Computed values

r2SCAN+rVV10 run on amorphous Si3N4 with 4.3 NH2 and 4.3 NH per nm², reaction Ru(tmm)(CO)3 → Ru(tmm)(CO)2* + CO (Ru(tmm)(CO)3 = tricarbonyl(trimethylenemethane)ruthenium) at a full inhibitor layer of hexafluoroacetylacetone (enol) (bound by Hhfac + NH2* → C5HO2F6* + NH3; 1.7 per nm²), 1.16 nm² cell (remark: an unconfirmed saddle; one patch of a glass that a learned potential made; the slab has a lower form) finished: Ru–N distance between the reacting atoms in the transition state = 2.77 Å, Ru–C distance between the reacting atoms in the transition state = 2.72 Å